grain boundary diffusion of H along the Σ5 (210)[001] symmetric tilt grain boundary in fcc Cu
functional: DFT (PBEsol)
remark: the same calculation in r2SCAN missed its lab check
E<sub>m</sub>(H_i) along [001]: 0.23 eV
E<sub>m</sub>(H_i) along [1-20]: 0.41 eV

H diffusion along the coherent interface of Rh(111) with Ru(0001), commensurate 1:1 supercell, rotated 0°, with Ru strained -0.6%/-0.6%
functional: RPBE
remark: the same calculation in r2SCAN missed its lab check; an idealized interface
E<sub>m</sub>(H_i) along [-101]: 0.34 eV
E<sub>m</sub>(H_i) along [1-21]: 0.34 eV

H transport along the Σ11 (113)/[1-10] symmetric tilt grain boundary in face-centred cubic Ag
functional: RPBE
remark: the same calculation in r2SCAN missed its lab check
E<sub>m</sub>(H_i) along [1-10]: 0.09 eV
E<sub>m</sub>(H_i) along [33-2]: 0.14 eV

H diffusion along the coincidence interface of Ru(0001) with N-terminated wurtzite AlN(000-1), matched at 4:3 surface cells, rotated by 30°, AlN strained by 0.5% and 0.5%
functional: r2SCAN meta-GGA
remark: this method missed its lab check; an idealized interface
E<sub>m</sub>(H_i) along [2-1-10]: 0.54 eV
E<sub>m</sub>(H_i) along [01-10]: 0.54 eV